Computed values

SiO2 on Si(001) (model 3), Si dangling bond (backed by three Si, a centre of the Pb family) with Al in place of the Si near the interface, 0.9 Å into the Si from interface 1 / HSE06 (remark: one site in one model; one charge is only metastable; this method missed its lab check) / transition level above valence band of Si (0/-1) 1.47 eV